## initially bare GaAs(110), after adsorbing 5.9 H per nm², removal of one surface atom as AsH3(g), 1.35 nm² cell
RPBE//r2SCAN+rVV10 results
remark: not checked against measurements; an upper bound
energy of removal at the most favourable site found, using surface ligands where any are needed: 1.40 eV

## HF-covered 4H-SiC(11-20) (11.2 HF per nm², starting from the bare surface), removal of one surface atom as SiF4(g), 1.07 nm² surface cell
HSE06//r2SCAN+rVV10 results
remark: not checked against measurements; a rebuilt layer, which a real surface needn't reach; an upper bound
energy of removal at the most favourable site found, using surface ligands where any are needed: 2.65 eV

## rearranged form of amorphous Si3N4 with F and NH, after adsorbing 5.2 HF per nm², removal of one surface atom as SiF4(g), 1.16 nm² surface cell
r2SCAN+rVV10 results
remark: not checked against measurements; a rebuilt layer, which a real surface needn't reach; an upper bound; one patch of a glass that a learned potential made
energy of removal at the most favourable site found, using surface ligands where any are needed: 3.33 eV

## diamond(111), with one H on each top C atom, after adsorbing 2.3 O per nm², removal of one surface atom as CO(g), 0.88 nm² surface cell
r2SCAN+rVV10 results
remark: not checked against measurements; an upper bound
energy of removal at the most favourable site found, using surface ligands where any are needed: 4.99 eV

## initially bare tetragonal SrTiO3(001), SrO-ended, after replacing 0.8 O per nm² by 2 F each, removal of one surface atom as SrF2(g), 1.21 nm² cell
RPBE//r2SCAN+rVV10 results
remark: not checked against measurements; an upper bound
energy of removal at the most favourable site found, using surface ligands where any are needed: 3.98 eV

## Cl-substituted GaN(0001) (2.9 NH2 replaced per nm², top Ga initially 75% NH2-capped and 25% NH3-capped), removal of one surface atom as GaCl3(g), 1.05 nm² surface cell
HSE06//r2SCAN+rVV10 results
remark: not checked against measurements; an upper bound; the polar slab has an unscreened field
energy of removal at the most favourable site found, using surface ligands where any are needed: 6.42 eV

## rhodium (100) surface, bare before adsorption, with 10.5 × 10¹⁴ N atoms/cm² adsorbed, removal of one surface atom as Rh(g), 1.15 nm² surface cell
rev-vdW-DF2//r2SCAN+rVV10 results
remark: not checked against measurements; a rebuilt layer, which a real surface needn't reach; an upper bound; r2SCAN+rVV10's magnetism here may be an artefact
energy of removal at the most favourable site found, using surface ligands where any are needed: 7.03 eV

## Si(100)-p(2×2) + 5.1 HCl/nm², adsorbed on the bare buckled-dimer surface, removal of one surface atom as SiCl3(g), 1.18 nm² surface cell
HSE06//r2SCAN+rVV10 results
remark: not checked against measurements; a rebuilt layer, which a real surface needn't reach; an upper bound
energy of removal at the most favourable site found, using surface ligands where any are needed: 2.78 eV